Simulation summary

We ran LAK on r2SCAN geometries on a Ga atom (bonded to 4 O; 3.81 Å from the defect) at interstitial H (charge -1; as a hydroxyl; nearest metals Zn at 2.4 Å, In at 2.7 Å, In at 2.8 Å, Zn at 2.9 Å and In at 2.9 Å) in low-density non-crystalline InGaZnO4 (mass density 4.75 g/cm³) (remark: such values missed their lab check; a learned potential made the glass; metals trap two of the electrons, and in HSE06 such forms are almost never as stable as charge +1; includes a lasting rearrangement of the glass) and found that its NQCC C_Q for Ga-71 is 29.6 MHz.